Computed values

We ran DFT (LDA) on Nb2Mo2S5Se3 [P3m1] (remark: doubtful) and found that its density of states within about 0.4 eV of the Fermi level is 0.381 states/eV per atom. We ran DFT (PBE) on C₂Nb₆O₅W [#156] (in the unit cell of Nb₆WC₂N₅) and found that its density of states within about 0.4 eV of the Fermi level is 0.407 states/eV per atom.